| formula | symmetry | case | functional | lattice thermal conductivity in its best direction at 300 K by the Boltzmann equation in r2SCAN [W/(m K)] | mean lattice thermal conductivity with one isotope of each element at 300 K by the Boltzmann equation in r2SCAN [W/(m K)] | share of the heat-carrying phonons' scattering that is by four-phonon collisions at 300 K by the Boltzmann equation in r2SCAN [%] | free path beyond which half of the heat is carried at 300 K by the Boltzmann equation in r2SCAN [nm] | lattice thermal conductivity along a at 300 K by the Boltzmann equation in r2SCAN [W/(m K)] | lattice thermal conductivity along b at 300 K by the Boltzmann equation in r2SCAN [W/(m K)] |
|---|---|---|---|---|---|---|---|---|---|
| B$_4$As$_3$P | P$\bar{4}$3m | temperature: 300 | DFT (r2SCAN) | 393.73 | 416.97 | 7.5 | 657.1 | 393.73 | 393.73 |